First-principles data

Q: What does r²SCAN+rVV10 give for the reaction HfCl4 → HfCl3* + Cl* at a full inhibitor layer of 1-hexyne (bound by BuCCH + OH* → C6H9* + H2O; 5.0 per nm²), less one molecule per cell, on a-HfO2 with a surface OH coverage of 6.7 per nm² (1.19 nm² of surface per supercell) (remark: one patch of a glass that a learned potential made)?
A: The Hf–O distance of the forming or breaking bond in the activated complex is 2.35 Å, the shorter reacting Cl-Hf distance at the transition state is 2.65 Å and the longer reacting Cl-Hf distance at the transition state is 3.00 Å.

Q: What does r²SCAN+rVV10 give for the reaction [C6H5O3P]H* + Ru(EtCp)2 → [C6H5O3P]Ru(EtCp)* + EtCpH (Ru(EtCp)2 = bis(ethylcyclopentadienyl)ruthenium) at a full inhibitor layer of phenylphosphonic acid (bound by PhPO3H2 → PC6H6O3* + ½ H2; 4.5 per nm²), less one molecule per cell, on clean TiN(100) surface (1.78 nm² of surface per supercell) (remark: not checked against measurements)?
A: The energy of the adsorbed products relative to the separated reactants is 2.02 eV and the reaction energy from the separated reactants to the separated products is 2.59 eV.

Task: estimate the transition-state theory on rev-vdW-DF2//r²SCAN+rVV10 result for the reaction O-[C3H9Si]* + Y(MeCp)3 → O-Y(MeCp)2* + [C3H9Si]MeCp (Y(MeCp)3 = tris(methylcyclopentadienyl)yttrium) at a full inhibitor layer of (dimethylamino)trimethylsilane (bound by SiMe3(NMe2) + H* → SiC3H9* + C2H7N; 2.8 per nm²) on a-SiO2 with a surface OH coverage of 4.1 per nm² (in-plane cell area 1.45 nm², pressure of the gas 10 Pa) (remark: not checked against measurements; a higher saddle may lie on the way; a spectator ligand has slipped on or left its metal; one patch of a glass that a learned potential made; the slab has a lower form; with estimated vibrations).
Answer: lg(r_net / s⁻¹) per site, competing pathways excluded, T = 150 °C -39.4, lg(r_net / s⁻¹) per site, competing pathways excluded, T = 250 °C -32.4 and lg(r_net / s⁻¹) per site, competing pathways excluded, T = 350 °C -27.6

Task: estimate the RPBE//r²SCAN+rVV10 result for the reaction C4H9S* → C4H9* + S* at a full inhibitor layer of butanethiol (bound by BuSH → C4H9S* + ½ H2; 5.3 per nm²) on W(110) with a (2×1) array of threefold-coordinated O adatoms at a coverage of 0.5 ML (1.70 nm² of surface per supercell) (remark: r2SCAN+rVV10 missed its lab check on layers' densities and losses).
Answer: reaction barrier 0.82 eV

Q: What does transition-state theory on r²SCAN+rVV10 give for the reaction [CHO2]* + Ru(tmm)(CO)3 → [CHO2]Ru(tmm)(CO)2* + CO (Ru(tmm)(CO)3 = tricarbonyl(trimethylenemethane)ruthenium) at a full inhibitor layer of HCOOH (bound by HCOOH → CHO2* + ½ H2; 6.7 per nm²) on bare Cu(111) surface (in-plane cell area 1.48 nm², pressure of the gas 10 Pa) (remark: not checked against measurements; an unconfirmed saddle; with estimated vibrations)?
A: The lg(r_net / s⁻¹) per site, competing pathways excluded, T = 150 °C is -16.7, the lg(r_net / s⁻¹) per site, competing pathways excluded, T = 250 °C is -13.7 and the lg(r_net / s⁻¹) per site, competing pathways excluded, T = 350 °C is -11.7.

Task: estimate the transition-state theory on rev-vdW-DF2//r²SCAN+rVV10 result for the reaction HfCp2Me2 → C12H15Hf* + H* (by C-H scission; HfCp2Me2 = bis(cyclopentadienyl)dimethylhafnium) at a full inhibitor layer of (dimethylamino)trimethylsilane (bound by SiMe3(NMe2) → SiC5H14N* + ½ H2; 1.9 per nm²), less one molecule per cell, on bare Ru(0001) surface (in-plane cell area 1.57 nm², pressure of the gas 10 Pa) (remark: not checked against measurements; an unconfirmed saddle; no path to this product was searched; the inhibitors move aside, over an unknown barrier; with estimated vibrations).
Answer: lg(r_net / s⁻¹) per site, competing pathways excluded, T = 150 °C 4.1, lg(r_net / s⁻¹) per site, competing pathways excluded, T = 250 °C 4.1 and lg(r_net / s⁻¹) per site, competing pathways excluded, T = 350 °C 4.1